Simulation summary

Compound  Symmetry  Case  Method  Result
LaAu2CuGa2  P-3m1  on the lattice of LaAu2AgGa2  PBEsol  mean distance to the nearest neighbour 2.752 Å; mean distance from the Cu site to its 12 nearest neighbours 2.914 Å
LaFeSi3  I4mm  -4.5% uniaxial strain along [110], other dimensions held  r2SCAN  mean distance to the nearest neighbour 2.384 Å; shortest distance from Fe to its first shell of neighbours 2.250 Å; longest distance from Fe to its first shell of neighbours 2.258 Å
YBiO2Te  P2_1/m  on the lattice of LaBiO2Te  PBEsol  mean distance to the nearest neighbour 2.429 Å; mean distance from the Y site to its 4 nearest neighbours 2.237 Å
Mo5Ni4  I4/mmm  +2% uniaxial strain along [110], other dimensions held  r2SCAN  mean distance to the nearest neighbour 2.587 Å; shortest distance from Ni to its first shell of neighbours 2.577 Å; longest distance from Ni to its first shell of neighbours 2.800 Å